[r2SCAN] diffusion of the pair of substitutional O and a vacancy on N sites along the (10-13) twin boundary in WC-type TaN (remark: not checked against measurements): segregation energy relative to the same defect in bulk TaN (negative = favourable) = -4.23 eV